Computed values

With RPBE, we obtain for InGa3B4O12 [R32, rhombohedral] an electron effective mass of 0.47 m_0.
Calculations on LiBiHf2O6 [I-42m, tetragonal] with DFT (PBEsol) yield an electron effective mass of 0.46 m_0.
Calculations on BaSrTiZrO6 [F-43m] (-1.6% biaxial strain in the (001) plane) with DFT (PBEsol) yield an electron effective mass of 0.57 m_0.
With r2SCAN meta-GGA, we obtain for Ca2H3PO6 [P-62m, hexagonal] (+1.2% [0001] uniaxial strain) an electron effective mass of 0.59 m_0.
Calculations on Zr3HfO8 [Pmm2, orthorhombic] with RPBE yield an electron effective mass of 0.84 m_0.
With GLLB-SC, we obtain for Y3NbO7 [Cmmm, orthorhombic] (external pressure of 5 GPa) (remark: doubtful) an electron effective mass of 1.08 m_0.
Calculations on Al2AsP [F-43m, cubic] with DFT (PBE) yield an electron effective mass of 0.32 m_0.
With DFT (PBEsol), we obtain for GaAlO3 [Cm] (at 3 GPa) an electron effective mass of 0.32 m_0.
Calculations on mercury monobromide [I4/mmm, tetragonal] (shear strain of +3.38% between the [110] and [001] directions) with rev-vdW-DF2 yield an electron effective mass of 0.32 m_0.
Calculations on an ultrathin sheet of BiSbSeTe2 (biaxially strained in plane by +1%) with rSCAN yield an electron effective mass of 0.11 m_0.
With vdW-DF-C09, we obtain for potassium hexabromostannate(IV) [P21/c, monoclinic] ((001)-plane biaxial strain: -1%) an electron effective mass of 0.60 m_0.
With RPBE+U, we obtain for delafossite CuTaN2 [R-3m] (-0.8% biaxial strain in the (10-10) plane) (remark: doubtful) an electron effective mass of 0.42 m_0.
With r2SCAN meta-GGA, we obtain for In2Al8P5Sb5 [Cm, monoclinic] an electron effective mass of 0.37 m_0.
Calculations on GeSc4Te7 [P-3m1] (+1.6% biaxial strain in the (0001) plane, other dimensions held) with rev-vdW-DF2 yield an electron effective mass of 0.65 m_0.
With vdW-DF-C09, we obtain for Mg2SnGeO6 [R3, rhombohedral] (+1.6% strain along [1-100], no Poisson relaxation) an electron effective mass of 0.29 m_0.
With DFT (PBEsol), we obtain for Ba2SnTiO6 [Fm-3m] (-3% uniaxial strain along [110]) (remark: doubtful) an electron effective mass of 0.54 m_0.
Calculations on W4S7Se [Pm, monoclinic] (+1% [010] uniaxial strain) with rev-vdW-DF2 (remark: doubtful) yield an electron effective mass of 0.63 m_0.
Calculations on SnSiO4 [Pmma, orthorhombic] with DFT (PBE) yield an electron effective mass of 0.50 m_0.
Calculations on Sc2GaAlO6 [R3, rhombohedral] with DFT (PBEsol) yield an electron effective mass of 2.34 m_0.
With DFT (PBEsol), we obtain for Pb3Ti2SnO9 [Cm, monoclinic] (shear strain of +3% between the [001] and [010] directions) (remark: doubtful) an electron effective mass of 1.45 m_0.
Calculations on tantalum(III) nitride [I41md, tetragonal] ((001)-plane biaxial strain: +2%) with GLLB-SC (remark: doubtful) yield an electron effective mass of 0.59 m_0.
Calculations on moganite (silicon(IV) oxide) (+1% [001] uniaxial strain) with mBJ yield an electron effective mass of 0.57 m_0. Experimentally, SiO2 (amorphous) has an electron mass of 0.5 m_e (film, tunnelling effective mass, thermally grown thin oxide, Fowler-Nordheim tunnelling).
With PW91, we obtain for Ruddlesden-Popper distrontium titanate ((110)-plane biaxial strain: -1%) (remark: doubtful) an electron effective mass of 0.61 m_0.
Calculations on Ge3Si3N8 [Pm, monoclinic] with DFT (PBEsol) yield an electron effective mass of 0.38 m_0.